Compound; System; Method; Remark; Thermochemical threshold at 0 K [eV]
the gas-phase dissociative electron attachment e⁻ + SnMe2(iPr) → SnMe(iPr)⁻ + CH3; -; CCSD(T)//ωB97X-D3(BJ); not checked against measurements; 0.81
gas-phase dissociative electron attachment e⁻ + CrO2(OEt)2 → CrO2(OEt)⁻ + OEt; -; r2SCAN-D4//ωB97X-D3(BJ); "not checked against measurements; the double hybrid and the other functionals disagree; a structure keeps a stray imaginary mode"; 1.17
gas-phase dissociative ionization e⁻ + Rh(NH2)(chd) → Rh(chd) + NH2⁺ + 2 e⁻; chd: 1,3-cyclohexadiene; CCSD(T)//ωB97X-D3(BJ); "not checked against measurements; some of this molecule's thresholds have a large triples correction"; 14.88
gas-phase ion-pair formation e⁻ + Cu(acac)(PMe3) → Cu(PMe3)⁺ + acac⁻ + e⁻; acac: acetylacetonato; B2GP-PLYP-D3(BJ)//ωB97X-D3(BJ); not checked against measurements; 6.85
gas-phase dissociative electron attachment e⁻ + Zr(tBu)(OMe)3 → Zr(OMe)3 + tBu⁻; -; ωB97M-V//ωB97X-D3(BJ); not checked against measurements; 2.74
gas-phase dissociative electron attachment e⁻ + P(SiMe3)Cl2 → P(SiMe3)Cl + Cl⁻; -; r2SCAN-D4//ωB97X-D3(BJ); not checked against measurements; -0.23
the gas-phase ion-pair formation e⁻ + MgCp(SiH3) → Mg(SiH3)⁺ + Cp⁻ + e⁻; -; PBE0-D3(BJ)//ωB97X-D3(BJ); not checked against measurements; 8.33